Simulation summary

Q: What does optB88-vdW give for orthorhombic FeLuGe2 (Cmcm)?
A: The electronic density of states near the Fermi level (within about 0.2 eV) is 0.812 states/eV per atom.

Task: estimate the r²SCAN result for orthorhombic NbHf2Si2Ge (Cmmm) (remark: doubtful).
Answer: electronic density of states near the Fermi level (within about 0.2 eV) 0.451 states/eV per atom

Task: estimate the LDA result for monoclinic MoNb2HfC4 (C2/m) (+1.5% strain applied along the [001] axis).
Answer: electronic density of states near the Fermi level (within about 0.2 eV) 0.406 states/eV per atom, total energy per atom referenced to zero strain 3.168 meV per atom and uniaxial stress σ (positive in tension) 6.356 GPa

Q: What does HSE give for orthorhombic PbCu2Se2Te (Imm2) (cell parameters taken from Cu2GeSe2Te)?
A: The electronic density of states near the Fermi level (within about 0.2 eV) is 0.144 states/eV per atom.

Task: estimate the GGA-PBEsol result for tetragonal GaCuMg4 (I422) (under biaxial strain of +0.8% in the (110) plane).
Answer: electronic density of states near the Fermi level (within about 0.2 eV) 0.368 states/eV per atom and direction-averaged in-plane stress σ_ip (positive for tension) 0.802 GPa

Q: What does r²SCAN give for trigonal Ir3Si2 (P-3m1) (under biaxial strain of +1% in the (0001) plane)?
A: The electronic density of states near the Fermi level (within about 0.2 eV) is 0.194 states/eV per atom, the total energy per atom referenced to zero strain is 3.090 meV per atom and the direction-averaged in-plane stress σ_ip (positive for tension) is 3.517 GPa.

Task: estimate the HSE result for gamma′-Co3Nb.
Answer: electronic density of states near the Fermi level (within about 0.2 eV) 0.383 states/eV per atom and average Fermi velocity 4.769 10⁵ m/s

Q: What does optB88-vdW give for trigonal Al2Cu3CoHf2 (P3m1)?
A: The electronic density of states near the Fermi level (within about 0.2 eV) is 0.533 states/eV per atom.

Task: estimate the GGA-PBEsol result for trigonal CuNi2Ir3 (P3m1) (cell parameters taken from Co3Ni2Cu).
Answer: electronic density of states near the Fermi level (within about 0.2 eV) 1.048 states/eV per atom

Task: estimate the GGA-PBEsol result for cubic Ta2PbKO6 (Fm-3m) (+2% strain applied along the [110] axis).
Answer: electronic density of states near the Fermi level (within about 0.2 eV) 0.242 states/eV per atom, total energy per atom referenced to zero strain 2.975 meV per atom and uniaxial stress σ (positive in tension) 3.815 GPa

Task: estimate the GGA-PBEsol result for Rh4LiGaGe2 (P4/mmm) (on the lattice of Co4LiGaGe2).
Answer: electronic density of states near the Fermi level (within about 0.2 eV) 0.326 states/eV per atom

Q: What does LDA (VWN) give for tetragonal FeIrScB2 (I-4m2)?
A: The electronic density of states near the Fermi level (within about 0.2 eV) is 0.818 states/eV per atom, the spin polarization near E_F is -40.88 % and the maximum spin magnetic moment on a single atom is 1.472 μB.

Task: estimate the PBEsol+SOC result for rhombohedral ordered TiS0.5Se0.5Te (R3m).
Answer: electronic density of states near the Fermi level (within about 0.2 eV) 0.488 states/eV per atom

Q: What does HSE give for ZrNbSe4 (P2/m)?
A: The electronic density of states near the Fermi level (within about 0.2 eV) is 0.289 states/eV per atom.

Q: What does PBEsol+SOC give for cubic PdMnFe2 (Fm-3m)?
A: The electronic density of states near the Fermi level (within about 0.2 eV) is 1.421 states/eV per atom, the maximum spin magnetic moment on a single atom is 2.636 μB and the maximum magnitude of the site-projected orbital moment is 0.055 μB.

Q: What does LDA give for tetragonal V3B2 (P4/mbm) (under biaxial strain of +1.6% in the (001) plane, other dimensions fixed)?
A: The electronic density of states near the Fermi level (within about 0.2 eV) is 0.404 states/eV per atom.

Q: What does GGA-PBEsol give for Pb2FeMoO6 (Fm-3m)?
A: The electronic density of states near the Fermi level (within about 0.2 eV) is 0.193 states/eV per atom, the spin polarization near E_F is -99.29 % and the maximum spin magnetic moment on a single atom is 3.706 μB.

Task: estimate the r²SCAN result for orthorhombic VTa7 (Pmmm) (under biaxial strain of +1.6% in the (100) plane, other dimensions fixed).
Answer: electronic density of states near the Fermi level (within about 0.2 eV) 1.364 states/eV per atom and direction-averaged in-plane stress σ_ip (positive for tension) 6.538 GPa

Task: estimate the LDA result for C15 Cr2Nb (+1% strain applied along the [110] axis).
Answer: electronic density of states near the Fermi level (within about 0.2 eV) 1.227 states/eV per atom

Q: What does HSE give for rhombohedral InHf2N (R-3m)?
A: The electronic density of states near the Fermi level (within about 0.2 eV) is 0.290 states/eV per atom.

Task: estimate the vdW-DF3-opt2 result for cubic AgPt (Fd-3m) (remark: doubtful).
Answer: electronic density of states near the Fermi level (within about 0.2 eV) 0.500 states/eV per atom

Q: What does v2-sregTM give for tetragonal PdMnN2 (I-42d) (-3.6% strain along [100], no Poisson relaxation)?
A: The electronic density of states near the Fermi level (within about 0.2 eV) is 0.712 states/eV per atom.

Q: What does HISS give for tetragonal ordered Mg0.5Zn0.5Ag (P4/mmm) (cell parameters taken from MgAg2Sn)?
A: The electronic density of states near the Fermi level (within about 0.2 eV) is 0.242 states/eV per atom.

Task: estimate the GGA-PBEsol result for tetragonal Au3Y4Sb (I4/mmm).
Answer: electronic density of states near the Fermi level (within about 0.2 eV) 0.847 states/eV per atom, G_VRH 16.38 GPa, E_VRH 46.19 GPa, elastic modulus C11 118.4 GPa, elastic modulus C12 64.66 GPa and elastic modulus C13 72.07 GPa